| Formula | Space group | System | Method | Remark | Calculated band gap [eV] | lab value |
|---|---|---|---|---|---|---|
| orthorhombic Ti1 W2 | Cmme | - | BLYP | - | 0.00 | - |
| rhombohedral ordered Mg0.5Zn0.5Te | R3m | +1.5% biaxial strain in the (0001) plane | r²SCAN | - | 1.69 | - |
| MnHgCl2 | C2/m | +2.4% biaxial strain in the (010) plane, other dimensions held | DFT-LDA | - | 0.55 | - |
| rhombohedral F3 In3 S1 Se2 | R32 | - | DSH+SOC | - | 1.95 | - |
| rhombohedral Hg1 O3 Sr2 | R-3m | on the lattice of Ba2HgO3 | DSH | - | 4.47 | - |
| rhombohedral As1 I1 Sn2 | R-3m | on the lattice of Pb2AsI | DFT-LDA | - | 0.00 | - |
| cubic Cs2 H6 In1 Na1 | Fm-3m | at 3 GPa | OFR2 | - | 1.70 | - |
| orthorhombic Ca1 Cu1 In2 | Cmcm | - | GGA-PBEsol | - | 0.00 | - |
| MgZn2SeTe2 | Imm2 | - | HSE | - | 2.52 | - |
| triclinic Pd1 Pt1 Te10 | P-1 | - | HSE | - | 0.00 | - |
| tetragonal La2 P1 Te1 | P4/mmm | - | HSE | - | 0.00 | - |
| tetragonal Ba2 Cu1 O2 Se1 | P4/mmm | - | PBEsol+DMFT | - | 0.00 | - |
| hexagonal Cu1 Na1 S1 | P63/mmc | - | vdW-DF2 | doubtful: the gap is so narrow that the bands may be crossed or inverted | 0.14 | - |
| Pb6CdSTe6 | R3m | - | LAK | - | 0.95 | - |
| monoclinic In1 Na1 Te2 | C2 | - | HSE | - | 1.43 | - |
| cubic Ge3 N4 | I-43d | - | DD-RSH-CAM | - | 4.02 | - |
| orthorhombic Ge4 Ir1 Mn2 Ru1 Y2 | C222 | - | HSE12 | - | 0.00 | - |
| cubic Ga1 Nb1 O4 | F-43m | on the lattice of AlNbO4 | r2SCANh | - | 6.52 | - |
| hexagonal Cu1 Sn2 Ti6 | P-62m | - | HSEsol | - | 0.00 | - |
| MgGeP2 | I-42d | +1% biaxial strain in the (100) plane | HSE | - | 2.18 | unstrained MgGeP2 (sphalerite, F-43m): band gap 2.0 eV |
| rhombohedral Ag1 Br6 Na1 | R-3 | - | rev-vdW-DF2 | - | 0.00 | - |
| CsAgHgSe2 | I-4m2 | - | HSE03+SOC | - | 0.79 | - |
| tetragonal P2 Pb1 Zn1 | I-42d | +3% biaxial strain in the (001) plane | HISS | - | 0.71 | - |
| cubic Pt3 Rh1 | Pm-3m | - | HSE12s+SOC | - | 0.00 | - |
| trigonal Pt1 S8 Sn1 Zr2 | P3m1 | on the lattice of Ti2SnPtS8 | HLE17 | - | 0.74 | - |
| CaAgGe | P63/mmc | - | r2SCAN+SOC | - | 0.00 | - |
| tetragonal Ge2 Nb1 O8 Sc1 | I-4 | - | HSE | - | 4.62 | - |
| orthorhombic ordered KIn0.5Ga0.5H2 | Amm2 | - | HSE | - | 1.61 | - |
| monoclinic Ga2 Mg1 Se2 Te2 | C2 | +2% biaxial strain in the (100) plane | DD-RSH-CAM | - | 2.51 | - |
| tetragonal Ag1 Pd2 Sn1 | P4mm | - | r2SCAN-L | - | 0.00 | - |
| cubic Bi1 Ir1 Zr1 | F-43m | on the lattice of ZrIrSb | WC | - | 0.73 | - |
| Co2HfSi2 | I4/mmm | +3% biaxial strain in the (100) plane, other dimensions held | DFT-LDA | - | 0.00 | - |